PBEsol+SOC gives U<sub>2</sub>Ta intermetallic [P6/mmm] a density of states within about 0.2 eV of the Fermi level of 1.509 states/eV per atom.
DFT (PBEsol) predicts that Fe<sub>2</sub>PtAl<sub>3</sub> intermetallic [P4/mmm] (+2% [100] uniaxial strain, lateral dimensions fixed) has a density of states within about 0.2 eV of the Fermi level of 0.727 states/eV per atom, a spin polarisation near the Fermi level of -46.24 %, a largest spin moment on one atom of 0.311 μB, an energy relative to the unstrained cell of 3.666 meV/atom and a uniaxial stress, positive in tension of 4.653 GPa.